r2SCAN+rVV10 run on amorphous SiO2, one CO2 molecule, at one cell's lowest site, centred 3.04 Å from the nearest atom of the undisturbed glass, closest contact O to O 3.04 Å, at rest (remark: a learned potential made the glass) finished: 7th highest guest harmonic frequency in the frozen-host approximation = 60 cm-1, 8th highest guest harmonic frequency in the frozen-host approximation = 60 cm-1, 9th highest guest harmonic frequency in the frozen-host approximation = 40 cm-1
r2SCAN with HSE06 band edges run on rhombohedral BaTiO3 (R3m), Cr on Ba's site, with the pure elements as reservoirs (remark: not checked against measurements) finished: defect formation energy at mid-gap = 3.78 eV, energetically most favorable charge state, Fermi level halfway between VBM and CBM = 1 e
PBEsol on rescaled r2SCAN geometries run on Al2Cu (No. 140), carbon trapped by the copper vacancy, relative to the defect-free crystal, C adjacent to 5 Al, CH4 as C source and H2 as by-product, pure Cu as reservoir for the removed Cu (remark: not checked against measurements) finished: solution energy without ZPE correction = 3.44 eV, solution energy with zero-point vibrational energy (ZPVE) evaluated at the r2SCAN level = 2.89 eV
HSE06-D3(BJ)//r2SCAN+rVV10 run on hydroxylated m-HfO2(-111) with 2.3 terminal and 2.3 bridging OH groups per nm², reaction O-H* + Ir(acac)3 → O-Ir(acac)2* + Hacac (first ligand exchange), A = 1.31 nm² per surface cell (remark: r2SCAN+rVV10 missed its lab check on barriers) finished: overall activation energy, largest rise from any state to a later one, with desorption included = 3.08 eV